Formula	Space group	Theory	Result
L12 LaPd3	Pm-3m	r2SCAN meta-GGA	average self-force constant of La 118 N/m; average self-force constant of Pd 74 N/m
K₂MnV₂O₇	No. 113	r2SCAN+U	average self-force constant of K 36 N/m; average self-force constant of Mn 171 N/m; average self-force constant of V 806 N/m; average self-force constant of O 243 N/m
CaCdGe	P-62m	r2SCAN meta-GGA	average self-force constant of Ca 70 N/m; average self-force constant of Cd 64 N/m; average self-force constant of Ge 89 N/m
Cu2SiTe3	Cc	r2SCAN+rVV10	average self-force constant of Cu 76 N/m; average self-force constant of Si 161 N/m; average self-force constant of Te 137 N/m
FeSc(AsO4)2	I-4m2	r2SCAN+U	average self-force constant of Fe 146 N/m; average self-force constant of Sc 233 N/m; average self-force constant of As 771 N/m; average self-force constant of O 274 N/m
Fe₂(HPO₃)₃	No. 176	r2SCAN+U	average self-force constant of Fe 272 N/m; average self-force constant of H 159 N/m; average self-force constant of P 954 N/m; average self-force constant of O 347 N/m
BaMo₂O₂(P₂O₇)₂	No. 14	r2SCAN+U	average self-force constant of Ba 77 N/m; average self-force constant of Mo 649 N/m; average self-force constant of P 1008 N/m; average self-force constant of O 362 N/m
MnIn2Se3S	P1	r2SCAN+rVV10	average self-force constant of Mn 104 N/m; average self-force constant of In 146 N/m; average self-force constant of Se 117 N/m; average self-force constant of S 122 N/m
Zr3Ni3Sb4	I-43d	r2SCAN meta-GGA	average self-force constant of Zr 110 N/m; average self-force constant of Ni 148 N/m; average self-force constant of Sb 164 N/m
Lu₆WO₁₂	No. 148	r2SCAN meta-GGA	average self-force constant of Lu 251 N/m; average self-force constant of W 550 N/m; average self-force constant of O 205 N/m
MnPS4	C2/m	r2SCAN+rVV10	average self-force constant of Mn 247 N/m; average self-force constant of P 176 N/m; average self-force constant of S 147 N/m
Ba₃B₆O₁₁(OH)₂	No. 7	r2SCAN meta-GGA	average self-force constant of Ba 102 N/m; average self-force constant of H 243 N/m; average self-force constant of B 554 N/m; average self-force constant of O 385 N/m
RbBiF₆	No. 148	r2SCAN meta-GGA	average self-force constant of Rb 28 N/m; average self-force constant of Bi 669 N/m; average self-force constant of F 124 N/m
MgMo2O2(PO4)2	P-1	r2SCAN+U	average self-force constant of Mg 172 N/m; average self-force constant of Mo 454 N/m; average self-force constant of P 988 N/m; average self-force constant of O 327 N/m
AgTaF₆	No. 163	r2SCAN meta-GGA	average self-force constant of Ag 54 N/m; average self-force constant of Ta 711 N/m; average self-force constant of F 149 N/m
NaCl-type HoSe	-	r2SCAN meta-GGA	average self-force constant of Ho 88 N/m; average self-force constant of Se 133 N/m